{"compound": "RuCl2(CO)3(ads) → RuCl2(CO)2(ads) + CO(ads) on Cl-covered Ru(0001), initial Cl coverage 3.9 atoms nm⁻²", "system": "supercell area of 1.02 nm²", "method": "rev-vdW-DF2", "remark": "this method missed its lab check on clean surfaces' barriers; the saddle has no imaginary mode on a rigid slab; the layer rearranges into a higher form than its reference, and a lower one may exist", "transition-state energy relative to that on the clean surface, both referenced to the gas phase [eV]": 0.77}
{"compound": "reaction Rh(CH2CHCHCH2)(Cp)* → Rh(CH2CHCCH2)(Cp)* + H* on Rh(211) precovered with 7.3 CO per nm²", "system": "supercell area of 1.78 nm²", "method": "r2SCAN+rVV10//rev-vdW-DF2", "remark": "the same calculation in rev-vdW-DF2 missed its lab check on clean surfaces' barriers; the slab's lower magnetic state isn't used; it binds differently on the clean surface", "transition-state energy relative to that on the clean surface, both referenced to the gas phase [eV]": 0.61}
{"compound": "the reaction MoHCp(CO)3* → MoH(cyclo[CCHCHCHCH])(CO)3* + H* on Mo(110) precovered with 1.7 (Cp) per nm²", "system": "1.75 nm² cell", "method": "RPBE//rev-vdW-DF2", "remark": "the barrier may be too high, as the path starts above the reactants' lowest state; the clean surface's value is doubtful; it binds differently on the clean surface", "transition-state energy relative to that on the clean surface, both referenced to the gas phase [eV]": 0.12}
{"compound": "reaction Ir(EtCp)(CO)2* → Ir(EtCp)(CO)* + CO* on Ir(111) precovered with 5.6 CO per nm²", "system": "supercell area of 1.61 nm²", "method": "r2SCAN+rVV10//rev-vdW-DF2", "remark": "the same calculation in rev-vdW-DF2 missed its lab check on clean surfaces' barriers; it binds differently on the clean surface; the top lies below the separated reactants or products", "transition-state energy relative to that on the clean surface, both referenced to the gas phase [eV]": 0.79}